Simulation summary

HSE06 on r²SCAN geometries run on InGaZnO4 in a low-density amorphous state at 5.53 g/cm³, O atom (neighbours In at 2.11 Å (which has 5 O), In at 2.23 Å (6 O), In at 2.25 Å (6 O), In at 2.33 Å (4 O); 3.52 Å from the defect) at an O vacancy (charge +1; the missing O was bonded to 3 In; nearest metals In at 2.1 Å, In at 2.3 Å, In at 2.4 Å, Ga at 3.6 Å and Zn at 3.7 Å) (remark: a learned potential made the glass; this form is never the stable one in HSE06) finished: s-projected atomic spin population (PAW sphere) = 0.008 electrons, p contribution to the atom's net spin in its projector augmented-wave (PAW) sphere = 0.037 electrons